DFT results

We ran HSE06 on a missing Si atom close to the HfSiO4/Si(001) heterointerface (4.6 Å inside the Si from Si/HfSiO4 interface 1 (top (001) face of Si), site with 4 bonds to Si) (remark: one site in one model; a nearby site is lower; a lower state of another sort isn't counted; not converged with the cell's size; this method missed its lab check) and found that its E(0/-1) − EV, with EV of amorphous HfSiO4 is 3.60 eV, its conduction band minimum of amorphous HfSiO4 minus the (0/-1) charge transition level is 2.30 eV, its Fermi energy relative to the Si VBM at which charge states -1 and -2 are equally stable is 1.06 eV, its E_CBM(Si) − ε(-1/-2) is 0.07 eV, its E(-1/-2) − EV, with EV of amorphous HfSiO4 is 3.86 eV and its conduction band minimum of amorphous HfSiO4 minus the (-1/-2) charge transition level is 2.04 eV.